Computed values

r²SCAN+rVV10 predicts that Hg4TaCl6 (space group C2/m) has a smallest principal plasma frequency ħω_p of 0.53 eV, a solar absorptance of a flat surface of 48 %, a localised surface plasmon Q factor (−ε1/ε2) for 633 nm light of 0.65, a reflectance at 633 nm of 55 %, a daylight transmittance at a film thickness of 10 nm of 84 % and a reflectance difference between polarizations at 633 nm of 56 points. PBEsol gives D022 TiAl3 a thermal pressure coefficient at 300 K (PBEsol) of 3.58 MPa/K. r2SCAN predicts that TiNbB4 (space group P6/mmm) has a room-temperature resistivity of 6 μΩ cm. linear response in PBEsol gives Ra2Pt (space group P63mc) a λep of 0.14.